Simulation summary

Task: estimate the HSE06 on r2SCAN geometries result for an O atom (bonded to 1 In, 1 Ga and 1 Zn at 1.82 to 2.04 Å) in amorphous phase of In-Ga-Zn-O with 1:2:1 cation stoichiometry (non-defective cell, melt-quench realization 6) (remark: such values missed their lab check; a learned potential made the glass).
Answer: ¹⁷O quadrupole coupling constant (C_Q) 5.80 MHz

Task: estimate the DFT (r2SCAN) result for an In atom (bonded to 5 O; to 6 O without the defect; 3.32 Å from the defect) at interstitial H (charge -1; as a hydroxyl; nearest metals Ga at 2.3 Å, In at 2.6 Å, In at 2.8 Å, Ga at 3.0 Å and In at 3.3 Å) in a-InGaO (In:Ga = 3:1) (remark: not checked against measurements; a learned potential made the glass; the structure isn't a minimum in HSE06; it may ionize in a larger cell; metals trap two of the electrons, and in HSE06 such forms are almost never as stable as charge +1; includes a lasting rearrangement of the glass; without the cell's charged background, about 0.2 eV higher per unit of positive charge; with the core hole its sign may differ).
Answer: initial-state ΔBE(In 1s) vs. the In mean in the defect-free film 0.28 eV and initial-state contribution to the In 1s binding energy shift, referenced to the same atom with no defect present 0.13 eV

Q: What does HSE06 on r2SCAN geometries give for an O atom (bonded to 3 In and 1 Zn at 2.04 to 2.26 Å) in amorphous phase of In-Ga-Zn-O with 2:1:1 cation stoichiometry (non-defective cell, melt-quench realization 8) (remark: such values missed their lab check; a learned potential made the glass)?
A: The ¹⁷O quadrupole coupling constant (C_Q) is -3.76 MHz.

Q: What does r2SCAN-D4//ωB97X-D3(BJ) give for the gas-phase ion-pair formation e⁻ + As(OH)(OiPr)2 → As(OH)(OiPr)⁻ + OiPr⁺ (rearranged) + e⁻ (remark: not checked against measurements)?
A: The thermochemical threshold at 0 K is 8.13 eV.

Q: What does r2SCAN on HSE06 geometries give for substitutional Mg on the Al site adjacent to substitutional Hf on the Al site (Mg_Al–Hf_Al) in θ-alumina (charge +1, spin 1/2, on the Al site with 6 O at a mean 1.93 Å and the Al site with 6 O at a mean 1.93 Å, about C1 symmetry, nucleus: O with 3 Al at 1.77 to 1.87 Å, 2.6 Å from the atom with the most spin) (remark: HSE06, which gave the structure, may spread the hole too far; in a test radical the isotropic part was over 25% off the all-electron value)?
A: The ¹⁷O isotropic hyperfine coupling constant is -14.9 MHz and the ¹⁷O dipolar hyperfine coupling T (A∥ = a_iso + 2T) is -14.1 MHz.

Q: What does DFT (PBEsol) give for the band of the Hf-O stretch of O bonded to C and Hf (mixed with the skeletal bend at O bonded to C and Hf; rock of CH3 bonded to C; the higher in wavenumber of 2 such; one mode per cell) at the reacting site after the step O-H* + Hf(OEt)4 → O-Hf(OEt)3* + EtOH on OH-terminated α-cristobalite SiO2(101) with 4.9 single Si-OH groups per nm² (1.6 nm² supercell) (remark: not checked against measurements; the product may have lower forms)?
A: The IR band intensity per simulation cell (electric field along the surface normal) is 7.4 km/mol.

Q: What does B2GP-PLYP-D3(BJ)//ωB97X-D3(BJ) give for the gas-phase dissociative ionization e⁻ + LaCl2(SMe) → LaCl2 + SMe⁺ (rearranged) + 2 e⁻ (remark: not checked against measurements)?
A: The thermochemical threshold at 0 K is 11.63 eV.

Task: estimate the harmonic transition-state theory on rev-vdW-DF2 result for the decomposition of surface-bound CH2CHCH2O to surface-bound CH2CHCH2 and oxygen adatom on Ni(111) (remark: this method missed its lab check on barriers).
Answer: log10 k_f(200 °C) in s⁻¹ 8.5, log10 k_f(300 °C) in s⁻¹ 9.3, log10 k_f(400 °C) in s⁻¹ 9.9 and log10 of the reverse rate constant in s⁻¹ at 300 °C, per site at unit coverages 2.4